{"compound": "Ba2Mo3As3", "space_group": "P-6m2", "method": "GGA-PBEsol", "density ρ [g/cm³]": 7.00, "DOS(E_F) [per eV per atom]": 0.15}
{"compound": "tetragonal YAgSb2", "space_group": "No. 129", "method": "r²SCAN+rVV10", "magnetic moment per atom [μ_B/atom]": 0.00}
{"compound": "monoclinic sodium stannate", "space_group": "No. 12", "method": "r²SCAN", "static dielectric constant ε_0": 8.7}
{"compound": "monoclinic Ca(N3)Cl", "space_group": "No. 11", "method": "r²SCAN", "remark": "without LO-TO splitting", "highest phonon wavenumber at q = 0 (without LO–TO splitting) [cm^-1]": 2167}
{"compound": "cubic Co2AlSi", "space_group": "No. 225", "method": "r²SCAN", "mean linear thermal expansion coefficient at 300 K within the full quasi-harmonic approximation (r2SCAN) [×10⁻⁶ K⁻¹]": 9.9, "proportion of the positive part of the thermal expansion coefficient α at 300 K cancelled by phonons with Grüneisen parameter γ < 0, from the r2SCAN functional [%]": 0.0}
{"compound": "trigonal RbZnAlP2", "space_group": "No. 156", "method": "r²SCAN", "ΔH_f [eV atom⁻¹]": -0.64}
{"compound": "tetragonal sodium nitride", "space_group": "No. 129", "method": "r²SCAN+rVV10", "ΔH_f [eV atom⁻¹]": -0.04}
{"compound": "trigonal LiLaPo2", "space_group": "No. 164", "method": "r²SCAN+rVV10", "magnetic moment per atom [μ_B/atom]": 0.00}
{"compound": "orthorhombic Ba2Pt", "space_group": "No. 62", "method": "LDA", "magnetic moment per atom [μ_B/atom]": 0.00}
{"compound": "cubic YAu5", "space_group": "No. 216", "system": "without spin polarization", "method": "r²SCAN", "density ρ [g/cm³]": 15.28, "energy of cohesion [eV atom⁻¹]": 4.01, "DOS(E_F) [per eV per atom]": 0.495}
{"compound": "CaTh2Cu2P4", "space_group": "R-3m", "method": "r²SCAN", "ΔH_f [eV atom⁻¹]": -1.21}
{"compound": "tetragonal HfNiRh6", "space_group": "No. 123", "method": "r²SCAN", "V/N [Å³/atom]": 14.1}
{"compound": "monoclinic CsCo2TaSe6", "space_group": "No. 8", "method": "r²SCAN", "ΔH_f [eV atom⁻¹]": -0.74}
{"compound": "orthorhombic silver niobate", "space_group": "No. 26", "method": "r²SCAN", "density ρ [g/cm³]": 6.72, "decomposition energy (negative if stable) [meV atom⁻¹]": 15, "energy of cohesion [eV atom⁻¹]": 5.64, "lab value": "AgNbO3 (phase not stated): density 6.8 g/cm³ (theoretical (X-ray) density)"}
{"compound": "WMo3Te6Se2", "space_group": "P-6m2", "method": "r²SCAN+D4", "electron DOS mass [mₑ]": 0.94, "minimum interband spacing to the next-higher band over near-edge electron states [eV]": 0.70, "lightest principal electron mass [mₑ]": 0.31, "energy of the next band above the CBM at the same k-point, relative to the CBM [eV]": 0.78, "hole density-of-states effective mass [mₑ]": 1.97, "smallest separation ΔE_min to the next band for near-edge hole states [eV]": 0.06}
{"compound": "Na3Sm2(BO3)3", "space_group": "Amm2", "method": "r²SCAN", "static dielectric constant ε_0": 12.2}